First-principles data

## gas-phase dissociative electron attachment e⁻ + SbMe2(NEt2) → SbMe2 + NEt2⁻
ωB97M-V//ωB97X-D3(BJ) results
remark: not checked against measurements
thermochemical threshold energy at 0 K: 1.51 eV

## the gas-phase ion-pair formation e⁻ + NbO(OH)(OiPr)2 → NbO(OiPr)2⁺ + OH⁻ + e⁻
r2SCAN-D4//ωB97X-D3(BJ) results
remark: not checked against measurements
thermochemical threshold energy at 0 K: 10.20 eV

## the gas-phase dissociative ionization e⁻ + Si(OMe)3(dmae) → Si(OMe)2(dmae)⁺ + OCH3 + 2 e⁻, dmae: 2-dimethylaminoethoxo
PBE0-D3(BJ)//ωB97X-D3(BJ) results
remark: not checked against measurements
thermochemical threshold energy at 0 K: 8.77 eV

## gas-phase dissociative electron attachment e⁻ + As(SMe)3 → As(SMe)2⁻ + SMe
CCSD(T)//ωB97X-D3(BJ) results
remark: not checked against measurements
thermochemical threshold energy at 0 K: 0.65 eV

## the gas-phase dissociative electron attachment e⁻ + B(NCO)3 → B(NCO)2 + NCO⁻
CCSD(T)//ωB97X-D3(BJ) results
remark: not checked against measurements
thermochemical threshold energy at 0 K: 2.09 eV

## gas-phase dissociative electron attachment e⁻ + Te(OH)(OtBu) → Te(OtBu)⁻ + OH
r2SCAN-D4//ωB97X-D3(BJ) results
remark: not checked against measurements
thermochemical threshold energy at 0 K: 1.01 eV

## gas-phase dissociative attachment (e + Co(CF₃)(CO)₄ → CO + Co(CF₃)(CO)₃⁻)
B2GP-PLYP-D3(BJ)//ωB97X-D3(BJ) results
remark: not checked against measurements; the double hybrid and the other functionals disagree; spin-contaminated
thermochemical threshold energy at 0 K: 0.42 eV

## gas-phase dissociative ionization e⁻ + SnH3(NHtBu) → SnH3⁺ + NHtBu + 2 e⁻
CCSD(T)//ωB97X-D3(BJ) results
remark: not checked against measurements
thermochemical threshold energy at 0 K: 10.58 eV

## gas-phase dissociative electron attachment e⁻ + TiCl3(hfac) → TiCl2(hfac) + Cl⁻, hfac: hexafluoroacetylacetonato
PBE0-D3(BJ)//ωB97X-D3(BJ) results
remark: not checked against measurements
thermochemical threshold energy at 0 K: -0.62 eV

## gas-phase dissociative electron attachment e⁻ + AsMe2(tBu) → AsMe(tBu) + CH3⁻
r2SCAN-D4//ωB97X-D3(BJ) results
remark: not checked against measurements
thermochemical threshold energy at 0 K: 2.65 eV

## the gas-phase dissociative ionization e⁻ + CoF(iPr-amd) → CoF⁺ + iPr-amd + 2 e⁻, iPr-amd: N,N'-diisopropylacetamidinato
ωB97M-V//ωB97X-D3(BJ) results
remark: not checked against measurements
thermochemical threshold energy at 0 K: 12.74 eV

## gas-phase ion-pair formation e⁻ + LaH(NEtMe)2 → LaH(NEtMe)⁺ (rearranged) + NEtMe⁻ + e⁻
PBE0-D3(BJ)//ωB97X-D3(BJ) results
remark: not checked against measurements
thermochemical threshold energy at 0 K: 7.88 eV